Formula, Functional, Remark, Form. energy [eV/atom]
"amorphous Te-Ge-Se (18 at.% Ge and 14.8 at.% Se, balance Te)", r²SCAN+D3, a learned potential made the glass, 0.0317
"amorphous S-Ge-Sb (21.5 at.% Ge and 14 at.% Sb, balance S)", r²SCAN+D3, a learned potential made the glass, -0.261